vdW-DF-cx gives a (100)-oriented surface of ordered Ba0.5Sr0.5Si2 in I-4m2 (4.5 Å slab) (remark: doubtful) a WF of 1.9 eV.
PBE predicts that Hf2ZrTiO8 in P-42m has a static ε_r of 32.
B3LYP gives Ga2S2Se in Cc a calculated energy band gap of 2.4 eV.
PBEsol gives a (001)-oriented surface of ordered NiGe0.5Si0.5 in P21/m (11.3 Å slab) an E_surf of 1.6 J/m².
PBE+U+D3(BJ) predicts that a (10-10)-oriented surface of Cu2InAlO4 in P-3m1 (5.4 Å slab) has an electron affinity (EA) of 4.4 eV.
RPBE predicts that a (11-20)-oriented surface of WCo in P-6m2 (5.4 Å slab) has a calculated energy band gap of 0.0 eV.
r²SCAN predicts that a (10-10)-oriented surface of MnFe2 in P-3m1 (6.8 Å slab) has a calculated energy band gap of 0.0 eV.
r²SCAN predicts that neutral P_Ga in ordered Ga0.5Al0.5P in I-42d (32 atoms per supercell) (remark: doubtful) has a total magnetization of the cell of 0.206 μ_B and a highest spin moment of any atom of 0.028 μ_B.
PBEsol gives HfZrTiNi3Sn3 in Cm (remark: doubtful: it includes the strain energy of another functional's geometry) a mixing energy relative to HfZr2Ni3Sn3 and HfTi2Ni3Sn3 in the Imm2 structure of 5.923 meV atom⁻¹.
LDA gives a two-dimensional (2D) nanosheet of 2H-tin disulfide (3-layer-thick film) a cleavage energy E_cl of 0.2 J/m².
Experimentally, WO3 (P21/c) has a density of 7.16 g/cm³ (specific gravity). PBE predicts that WO3 (tungsten trioxide) in R-3c has a unit-cell edge length a of 5.413 Å, a unit-cell edge length c of 13.29 Å, a calculated density of 6.853 g/cm3, a nearest-neighbor distance averaged over all atoms of 1.917 Å and a mean separation ⟨d⟩ between tungsten and its 6 closest neighbors of 1.917 Å.
r²SCAN predicts that a (001)-oriented surface of ordered Hf0.25Zr0.75O2 in Immm (10.4 Å slab) has a calculated E_g^dir of 3.251 eV.
PBEsol gives ordered Sc0.5In0.5N in R-3m a direction-averaged hole mass m_h (harmonic mean) of 0.409 mₑ.
PBE gives a two-dimensional (2D) nanosheet of MnPtSe2S2 an E_vac − E_VBM of 5.6 eV.
Measurements on CoNi (Fm-3m) find a saturation moment per atom of 1.2 μB (extrapolated to 0 K and infinite field, magnetic induction). LDA (VWN) predicts that CoNi in P4/mmm has a magnetic moment per atom of 1.1 μB per atom.
PBE predicts that Ni_Cu in sulvanite-type copper tantalum sulfide (site fraction 1/12) has a total magnetization of the cell of 0.998 μ_B and a highest spin moment of any atom of 0.598 μ_B.
PBE+D3(BJ) predicts that a two-dimensional (2D) nanosheet of Zr2S2SeTe in Pm (layer number N = 1) has a nearest-neighbor distance averaged over all atoms of 2.631 Å, a distance between the outermost atomic planes of 3.327 Å, a unit-cell edge length a of 3.728 Å and a b lattice parameter of 6.477 Å.
r²SCAN gives a (11-20)-oriented surface of NaBiF4 (sodium bismuth fluoride) in R-3m (4.0 Å slab) an E_vac − E_VBM of 7.0 eV.
r²SCAN gives a neutral C interstitial in BaRh2 in Fd-3m (24-atom cell, Ba-rich) (remark: doubtful) an E_form of -1.3 eV.
PBE+D3(BJ) gives a two-dimensional (2D) nanosheet of As2S3 (arsenic trisulfide) in P21/c (2-layer-thick film) an E_vac − E_VBM of 5.7 eV.
vdW-DF-cx gives a (110)-oriented surface of bcc tungsten (15.6 Å slab) a mean density of states in a window of roughly ±0.2 eV centred on E_F of 0.614 states/eV per atom.
PBEsol gives neutral V_Al (site 1 of 3) in ZrGa2-type TiAl2 (36-atom supercell, Ti-rich conditions) an E_form of 1.4 eV.
PBEsol predicts that a (10-10)-oriented surface of Mg2CdZn3O6 in P31m (5.0 Å slab) has a nearest-neighbor distance averaged over all atoms of 1.920 Å, a height difference between the highest and lowest nuclei in the film of 3.655 Å and a shortest interatomic distance of 1.861 Å.
PBE predicts that a (10-10)-oriented surface of Ta2NbN3 in P-62c (13.6 Å slab) has a nearest-neighbor distance averaged over all atoms of 2.053 Å, a height difference between the highest and lowest nuclei in the film of 12.59 Å and a shortest interatomic distance of 1.961 Å.
PBEsol predicts that RuCoNi in P3m1 has a mean density of states in a window of roughly ±0.2 eV centred on E_F of 1.436 states/eV per atom, a Fermi velocity averaged over the Fermi surface of 2.987 10⁵ m/s, a spin polarisation in the vicinity of the Fermi level of -19.95 %, a G_VRH of 125.0 GPa, a Young's modulus E in the Hill approximation of 322.4 GPa and a C11 of 469.3 GPa.
PBEsol gives Mo substituting for Nb in BiNbO4 in P2/c (1 in 4) (remark: doubtful: it includes the strain energy of another functional's geometry) a ΔE_sub of 3.1 eV.
PBE predicts that neutral Sb_Se (site 2 of 2) in a sheet of BiSb3Te4Se2 (20 atoms per supercell) (remark: doubtful: the moment doesn't fit the electron count, so bands are partly filled on this k-mesh) has a total magnetization of the cell of 0.768 μ_B and a highest spin moment of any atom of 0.085 μ_B.
PBE+D3(BJ) predicts that ordered AlS0.5Se0.5 in P-6m2 has a calculated density of 2.981 g/cm3, a nearest-neighbor distance averaged over all atoms of 2.384 Å, a unit-cell edge length a of 3.640 Å, a unit-cell edge length c of 16.02 Å and a mean separation ⟨d⟩ between sulfur and its 3 closest neighbors of 2.340 Å.
RPBE predicts that S_N (site 2 of 4) in Si2GeN4 in P21/m (site fraction 1/16) (remark: doubtful: it includes the strain energy of another functional's geometry) has a ΔE_sub of 4.1 eV.
PBE predicts that a (100)-oriented surface of IrCoSi2 in P21 (13.7 Å slab) has a WF of 4.8 eV.
PBE gives a (100)-oriented surface of MoMn in Cmmm (7.8 Å slab) an E_surf of 2.4 J/m².
Experimentally, MgO (Fm-3m) has an ionisation energy of 9.1 eV (UPS). PBE predicts that the (11-20) surface of h-MgO in P63/mmc (7.0 Å film) has an E_vac − E_VBM of 5.3 eV.